Computed values

* Ge3Sn5 (Fmm2): hybrid DFT (HSE06) calculated energy gap 0.0 eV
* Ti4FeNi (P4/mmm), (101) surface, 11.3 Å film: OFR2 density of states within about 0.2 eV of the Fermi energy 1.039 states/eV per atom